perovskite BaTiO₃:Hf (2 Hf_Ti per 8 f.u.), one quasi-random cell, stress-free, space group Cm, pseudocubic axes a ≤ b ≤ c, single domain at 0 K and fixed strain
functional: r2SCAN+rVV10 with PBEsol's Born charges and ε∞
remark: this method missed its lab check; the cell is polar, so this may be a frozen ferroelectric's response
orientationally averaged static dielectric constant: 38.3
static k-value in the a direction: 44.7
b-axis static dielectric constant: 44.7
static k value in the c direction: 25.7

the aqueous conversion of [Mn(NH3)4(H2O)2]²⁺ (octahedral, sextet) to [Mn(NH3)4(H2O)]²⁺ (trigonal bipyramidal, sextet), balanced by liquid water
functional: LC-ωPBE-D3(BJ)/SMD//B3LYP-D4 with no outer waters
remark: not checked against measurements
standard Gibbs free energy change at 25 °C: -2.4 kJ mol⁻¹

gaseous CH2, name: methylene
functional: r2SCAN-D4//ωB97X-D3(BJ)
adiabatic ionization potential: 10.60 eV

gas-phase reaction Al(CH3)3 + SiH3NHSiH3 → Al(N(SiH3)2)(CH3)2 + CH4, second reactant: a molecular model of an imide bridge; surface modeled: silicon nitride
functional: ωB97M-V//ωB97X-D3(BJ)
remark: not checked against measurements
enthalpy of activation at 298 K (singlet pathway, from separated reactants): 11.3 kJ mol⁻¹

low-density a-InGaZnO₄ (ρ = 5.24 g/cm³), O atom (neighbours In at 2.05 Å (which has 4 O), In at 2.08 Å (5 O), In at 2.13 Å (6 O)), defect-free, quenched sample 8
functional: r2SCAN ΔSCF
remark: not checked against measurements; a learned potential made the glass
O 1s core-level shift (CLS) from the mean O binding energy in the pristine film: -0.21 eV

baddeleyite-type HfO₂, molybdenum in an interstitial position, net spin 1 μB at charge -3 and 0 μB at charge -4
functional: r2SCAN
remark: one charge is never the lowest (negative U); one charge would lose its carrier to a band; from an extrapolated curve; such barriers missed their lab check, and real ones can be far lower
electron capture barrier from Marcus theory (initial charge state -3): 0.36 eV

gaseous Ti(OtBu)2, name: bis(tert-butoxo)titanium
functional: ωB97M-V//ωB97X-D3(BJ)
remark: the singlet is spin-contaminated, so the true gap is probably about twice this
E(singlet) − E(triplet): 0.29 eV

clean AlN(101̄0), Cl atom (bonded to Al) of intact adsorbed AlCl3, coverage 1.08 per nm²
functional: HSE06 ΔSCF on r2SCAN+rVV10 geometries
remark: not checked against measurements; at best metastable, as a reacted form is lower
Cl 2p3/2 binding energy shift relative to Cl bonded to Al in gas-phase AlCl₃: -1.83 eV

hydroxylated (101) surface of α-cristobalite SiO₂, 4.9 OH nm⁻², all single silanols, reaction O-Si(nPr)(OMe)2* + H → O-Si(OMe)2* + C3H8 (ligand's removal by a hydrogen atom; following O-H* + Si(nPr)(OMe)3 → O-Si(nPr)(OMe)2* + MeOH; the grafted Si is bonded to one O of the surface), 1.63 nm² cell
functional: transition-state theory on rev-vdW-DF2//r2SCAN+rVV10
remark: not checked against measurements
log10 of the rate in s⁻¹ per unoccupied site for gas-phase reactant at 1 Torr crossing the barrier at 100 °C: -8.8
log10 of the rate in s⁻¹ per unoccupied site for gas-phase reactant at 1 Torr crossing the barrier at 200 °C: -5.8
log10 of the rate in s⁻¹ per unoccupied site for gas-phase reactant at 1 Torr crossing the barrier at 300 °C: -3.8
log10 of the rate in s⁻¹ per unoccupied site for gas-phase reactant at 1 Torr crossing the barrier at 400 °C: -2.5

gaseous Zr(O)H⁺, singlet, cation of: hydridooxozirconium
functional: ωB97X-D3(BJ)
internuclear separation R(Zr–O): 1.677 angstrom
internuclear separation R(Zr–H): 1.804 angstrom
H–Zr–O valence angle: 101 degrees

Mg₂Rh [I4/mmm], (100) top surface, current along [010], single crystal with fully diffuse surfaces
functional: r2SCAN + a Boltzmann size-effect model
remark: not checked against measurements; its bulk resistivity comes from a calculation that missed its lab check
ρ(295 K) of a square wire, w = h = 5 nm: 41.3 μΩ-cm
ρ(295 K) of a square wire, w = h = 10 nm: 24.1 μΩ-cm
ρ(295 K) of a square wire, w = h = 20 nm: 15.3 μΩ-cm

OH-terminated amorphous Ta₂O₅ (4.7 OH nm⁻²), tricarbonyl(trimethylenemethane)ruthenium adsorbed on a full inhibitor layer of acetylacetone (enol) (bound by Hacac + OH* → C5H7O2* + H2O; 3.1 per nm²), less one molecule per cell,, 1.27 nm² cell, gas at 10 Pa
functional: transition-state theory on HSE06-D3(BJ)//r2SCAN+rVV10
remark: not checked against measurements; one patch of a glass that a learned potential made; the slab has a lower form; with estimated vibrations
base-10 logarithm of the equilibrium fractional coverage of the intact adsorbate at 250 °C, without reactions: -5.3

Sn at the Σ13 (510)[001] symmetric tilt grain boundary in bcc Mo, 1.32 solute atoms per nm²
functional: RPBE
remark: the same calculation in r2SCAN missed its lab check
energy change on moving the solute from its most stable bulk Mo site to the most stable segregation site (negative if bound): -1.18 eV

amorphous Si3N4 with 4.3 NH2 and 4.3 NH per nm², reaction N-[C2H6ClSi]* + Hf(NMe2)4 → N-Hf(NMe2)3* + [C2H6ClSi]NMe2 (Hf(NMe2)4 = tetrakis(dimethylamido)hafnium) at a full inhibitor layer of dichlorodimethylsilane (bound by SiMe2Cl2 + H* → SiC2H6Cl* + HCl; 2.6 per nm²), less one molecule per cell,, 1.16 nm² cell
functional: HSE06-D3(BJ)//r2SCAN+rVV10
remark: not checked against measurements; its edge-sharing tetrahedra may be unusually reactive; one patch of a glass that a learned potential made; the slab has a lower form
ΔE, separated reactants → adsorbed products: 1.69 eV
reaction energy between isolated reactants and isolated products: -0.09 eV

Σ57 (227)[1-10] symmetric tilt grain boundary in CsCl-type IrAl
functional: r2SCAN
remark: not checked against measurements
γGB: 1.495 J/m²
area-normalized excess volume: 0.54 angstrom

P-doped Σ3 (112)[11̄0] symmetric tilt grain boundary of fcc Ir, most stable interstitial site, one solute atom per 0.72 nm²
functional: r2SCAN
remark: this method missed its lab check
E_seg vs. substitutional solute in bulk Ir (E_seg < 0: segregation favored): -1.37 eV

wurtzite Al0.67Sc0.33N with Ca on 2.08% of the cation sites and Hf on 2.08% of the cation sites, stress-free, one quasi-random Al30Sc16HfCaN48 cell
functional: r2SCAN+rVV10
mean in-plane Born effective charge of Hf (plane normal to c): 3.64 e
mean transverse (Born) effective charge Z*T of Hf for displacement and polarization along c: 4.46 e
mean in-plane Born effective charge of N (plane normal to c): -2.77 e
mean transverse (Born) effective charge Z*T of N for displacement and polarization along c: -2.95 e

Mg-substituted polar orthorhombic ZrO₂ with Mg on 3.12% of cation sites and 1.56% of the O sites vacant to compensate it, (001) film at -3% biaxial strain, one quasi-random Zr31MgO63 cell, lowest unconstrained path found for polarization reversal in 32 formula units
functional: HSE06 on r2SCAN+rVV10 geometries
remark: not checked against measurements; the path passes a structure below both polar states
energy barrier for polarization reversal: 26.8 meV per formula unit

AlN (wurtzite), Mg content 8.33% and Si content 8.33% of cation sites, stress-free, one quasi-random Al40Mg4Si4N48 cell
functional: HSE06
remark: the same calculation in r2SCAN+rVV10 missed its lab check
ε∞,⊥: 4.15
ion-clamped dielectric constant parallel to c: 4.33

extra H atom at an interstitial site near the amorphous HfO₂/amorphous InGa₃Zn₂O₈ interface, 0.6 Å into the amorphous InGa3Zn2O8 from interface 2, bonded to 1 O at charge +1, bonded to 1 Ga + 1 Hf at charge -1
functional: r2SCAN
remark: one site in one model; one charge is only metastable; the same calculation in HSE06 missed its lab check
thermodynamic transition level ε(+1/0) relative to the valence band maximum of amorphous InGa₃Zn₂O₈: 4.30 eV

bixbyite In₂O₃, interstitial oxygen, charge +2, atom: O with 2 O at 1.44 to 1.46 Å and 1 In at 2.40 Å, part of the defect
functional: r2SCAN
QTAIM atomic charge of O in the ground state: -0.20 e
Bader charge difference Δq of O (defective minus pristine crystal): 1.09 e

H/Ru(0001) (1 ML, fcc hollow), C atom (in C4HF6; bonded to 2 F and C) of reacted hexafluorobutadiene (turned into C4HF6 (with H from the slab, on Ru)), coverage 0.99 per nm²
functional: r2SCAN ΔSCF on r2SCAN+rVV10 geometries
remark: its lab check passed, but had no case like this; other products may be lower
C 1s XPS peak position on a Fermi-referenced binding-energy scale calibrated with one measured line: 288.25 eV

two-atom system of uncharged Cl and As in free space, lowest electronic state found, relative to the separate atoms
functional: scalar-relativistic LDA
remark: not checked against measurements
interatomic potential at 1.8 Å: -2.595 eV
interatomic potential at 2 Å: -3.973 eV

hydroxylated α-Al₂O₃(0001) surface with 15.3 bridging OH groups per nm², band of the C-C stretch of CH bonded to two C and Hf (mixed with the bend of CH bonded to two C and Hf; the highest in wavenumber of 4 such; one mode per cell) at the reacting site after the step O-H* + Hf(MeCp)2Me(OMe) → O-Hf(MeCp)2(OMe)* + CH4, 1.4 nm² cell
functional: PBEsol
remark: not checked against measurements; the product may have lower forms; rough, from few k-points
IIR per cell (in-plane, x + y): 15 km/mol

TiN(111) with a mixed O/OH termination (O:OH = 2:1) filling all sites of the next N layer, N atom (bonded to 2 H and 2 C) of intact adsorbed HNMe2, coverage 1.08 per nm²
functional: r2SCAN on r2SCAN+rVV10 geometries
remark: an idealized termination; at best metastable, as a reacted form is lower; the hole is probably overscreened in this small cell
Bader charge of N with the core hole (hole charge included): -1.24 e
Bader electron gain ΔN of the adsorbate in response to core ionization (overestimates the transferred charge): 0.66

[PO₃(OH)]²⁻(aq), tetrahedral, singlet
functional: ωB97M-V/SMD//B3LYP-D4 with no outer waters
intrinsic atomic orbital (IAO) charge of the P atom: 2.17 e
average net charge per oxo ligand from IAO population analysis: -1.22 e
partial charge on the hydroxide ligand from intrinsic atomic orbital analysis: -0.52 e
IAO charge on the most positive H: 0.405 e

clean RuAl(110), surface Al atom (bonded to 6 Ru and 3 Al, and to Cl of the adsorbate; level with the adsorbate-free surface's top heavy atom) beside reacted ClF3 (split into Cl (on Al and Ru), F (on Al and Ru) and 2 × F (on Al)), coverage 1.00 per nm²
functional: r2SCAN ΔSCF on r2SCAN+rVV10 geometries
remark: its lab check passed, but had no case like this; its calibration, in a metal, may not carry over; other products may be lower
Al 2p3/2 XPS peak position on a Fermi-referenced binding-energy scale calibrated with one measured line: 72.28 eV

anatase-type TiO₂ doped with 2 Ti-site Ga and 2 O-site Cl per 8 formula units, lowest arrangement found, stress-free, space group P21
functional: r2SCAN+rVV10
remark: not checked against measurements; the anatase cell is probably only metastable
smallest lattice constant: 3.810 angstrom
intermediate unit-cell length: 3.810 angstrom
longest lattice parameter: 10.504 angstrom
V/Z: 37.99 Å³
maximum displacement d_max from ideal sites: 0.72 angstrom

interstitial H near the interface of SiO2 on Si0.75Ge0.25(110) strained to Si, 5.2 Å into the amorphous SiO2 from interface 2, bonded to 1 O at charge +1, bonded to 1 Si at charge -1
functional: HSE06
remark: one site in one model; shallow levels aren't counted; its depth differs with its charge
defect charge q stable over the whole Si₀.₇₅Ge₀.₂₅ bandgap: 1 e

an isolated pair of neutral Ge and Sn atoms, lowest electronic state found, spin-unrestricted
functional: scalar-relativistic r2SCAN
net number of unpaired electrons at 0.9 Å: 0.00
net number of unpaired electrons at 1 Å: 0.00
net number of unpaired electrons at 1.1 Å: 0.00
net number of unpaired electrons at 1.2 Å: 0.00
net number of unpaired electrons at 1.3 Å: 0.00
net number of unpaired electrons at 1.4 Å: 0.00

Ru6 cluster on Ti(0001), lowest form found, unreacted with the surface
functional: PBEsol
remark: the same calculation in r2SCAN+rVV10 missed its lab check; the program warned about an electronic state; the slab's magnetism may be an artefact
E_f/atom, referenced to the bulk metal: -0.13 eV
Eb/n relative to isolated gas-phase atoms (positive = bound): 7.90 eV
splitting energy into 4-atom + 2-atom adsorbed clusters: 0.05 eV
splitting energy into 3-atom + 3-atom adsorbed clusters: 0.05 eV

bare W(110) surface, inhibitor layer of isopropanol (bound by iPrOH → C3H7O* + ½ H2), 1.48 nm² cell, 0.7 molecules per nm²
functional: r2SCAN+rVV10
mean oxygen-tungsten bond length to the surface: 2.19 angstrom
mean Bader charge of the largest adsorbed fragment of a molecule: -0.66 e
supercell dipole moment change from the uninhibited surface, positive when the positive end points to the vacuum: 0.52 e Å